First-principles data

crystal	system	functional	remark	C_Q(¹⁷O) [MHz]
low-density a-InGaZnO4 (ρ = 4.75 g/cm³)	O atom (bonded to 2 In and 1 Ga; 3.26 Å from the defect) at an O vacancy (charge +2; the missing O was bonded to 3 In and 1 Ga; nearest metals In at 2.4 Å, In at 2.6 Å, Ga at 2.7 Å, In at 3.0 Å and Zn at 3.6 Å)	LAK on r2SCAN geometries	such values missed their lab check; a learned potential made the glass; the structure isn't a minimum in HSE06; includes a lasting rearrangement of the glass	5.10
a-InGaZnO (In:Ga:Zn = 1:1:4)	O atom (bonded to 1 In, 1 Ga and 2 Zn; 3.01 Å from the defect) at an O vacancy (charge 0; the missing O was bonded to 1 In, 1 Ga and 1 Zn; nearest metals Ga at 1.4 Å, In at 1.8 Å, Zn at 2.5 Å, In at 3.5 Å and In at 3.5 Å)	HSE06 on r2SCAN geometries	such values missed their lab check; a learned potential made the glass	2.08